Calculated properties

We ran RPBE on rescaled r2SCAN geometries on cleavage fracture on (110) planes in HfN (#225) (cleaved between atomic layers 1.60 Å apart, each surface terminated by both Hf and N) (remark: not checked against measurements) and found that its work of cleavage into two relaxed (1×1) surfaces is 4.65 J m⁻², its unrelaxed cleavage energy (total for both faces) is 5.06 J m⁻² and its critical stress σ_c for rigid cleavage, estimated at the r²SCAN peak-stress opening is 37.5 GPa.

We ran r2SCAN+rVV10 on r2SCAN geometries on cleavage fracture on (211) planes in NiAl (#221) (cleaved between atomic layers 1.17 Å apart, each surface terminated by both Ni and Al) (remark: not checked against measurements) and found that its work of cleavage into two relaxed (1×1) surfaces is 4.85 J m⁻², its unrelaxed cleavage energy (total for both faces) is 5.14 J m⁻² and its critical stress σ_c for rigid cleavage, estimated at the r²SCAN peak-stress opening is 29.9 GPa.

When cleavage fracture on (100) planes in Fe (#229) (bulk interplanar distance at the cut d = 1.39 Å) is calculated with r2SCAN+rVV10 on rescaled PBEsol geometries (remark: not checked against measurements), the work of cleavage into two relaxed (1×1) surfaces is 5.40 J m⁻², the unrelaxed cleavage energy (total for both faces) is 5.42 J m⁻² and the maximum traction under rigid separation (estimated at the PBEsol peak-traction opening) is 34.5 GPa.

When cleavage fracture on (100) planes in NbC (#225) (cleaved between atomic layers 2.24 Å apart, each surface terminated by both Nb and C) is calculated with r2SCAN+rVV10 on r2SCAN geometries (remark: not checked against measurements), the work of cleavage into two relaxed (1×1) surfaces is 3.68 J m⁻², the unrelaxed cleavage energy (total for both faces) is 4.51 J m⁻² and the critical stress σ_c for rigid cleavage, estimated at the r²SCAN peak-stress opening is 33.9 GPa.

When cleavage along a (111) plane doped with Mg at Al sites in Al (#225) (Mg coverage 3.63 atoms nm⁻² or 1 per 4 primitive 1×1 cells, no net cell charge, cleavage through a 2.30 Å interlayer gap) is calculated with r2SCAN meta-GGA (remark: not checked against measurements), the energy per unit cross-sectional area to cleave into two relaxed surfaces is 1.707 J m⁻².

We ran RPBE on rescaled r2SCAN geometries on cleavage fracture on (100) planes in RhAl (#221) (stepped cut, 4.21 × 4.21 Å cell) (remark: not checked against measurements; may be of another magnetic state) and found that its relaxed cleavage energy (sum over both faces, most stable structure found in r2SCAN) is 4.09 J m⁻².

We ran r2SCAN+rVV10 on r2SCAN geometries on cleavage fracture on (110) planes in InAs (#216) (cleaved between atomic layers 2.16 Å apart, each surface terminated by both In and As) (remark: not checked against measurements) and found that its work of cleavage into two relaxed (1×1) surfaces is 1.377 J m⁻², its unrelaxed cleavage energy (total for both faces) is 2.18 J m⁻² and its critical stress σ_c for rigid cleavage, estimated at the r²SCAN peak-stress opening is 13.0 GPa.

When cleavage fracture on (101) planes in MoSi₂ (#139) (C11b, Si termination on both faces, layer spacing 0.98 Å at the cleavage plane) is calculated with r2SCAN meta-GGA (remark: not checked against measurements), the work of cleavage into two relaxed (1×1) surfaces is 4.66 J m⁻², the unrelaxed cleavage energy (total for both faces) is 5.00 J m⁻², the critical cleavage stress σ_c for rigid separation is 39.3 GPa, the separation δ at maximum traction is 0.56 Å and the unrelaxed work of separation per bond broken is 0.60 eV.